Formula & Space group & System & Theory & Result \\
\hline
orthorhombic KAsHf$_2$O$_6$ & Amm2 & external pressure of 9 GPa & DFT (r2SCAN) & a 8.023 Å; unit-cell edge length b 5.612 Å; unit-cell edge length c 5.792 Å; crystal density 7.220 g/cm3; average nearest-neighbor distance 2.021 Å; shortest bond length from O to its first coordination sphere 1.767 Å \\
RuCu2Al4 & Cmmm & - & AM05 & DOS within ~0.2 eV of E$_F$ 0.290 states/eV per atom \\
trigonal intermetallic Cu$_5$RhPt$_2$ & P3m1 & - & DFT (r2SCAN) & formation energy per atom -0.01 eV per atom \\
hexagonal ordered MgCuP$_{0.5}$As$_{0.5}$ & P$\bar{6}$m2 & - & PET-MAD-S 1.6 (machine-learned potential) & G$_{VRH}$ 17.71 GPa; VRH Young's modulus 49.52 GPa; c$_{11}$ 166.0 GPa; c$_{12}$ 115.1 GPa; c$_{13}$ 32.71 GPa; c$_{33}$ 100.3 GPa \\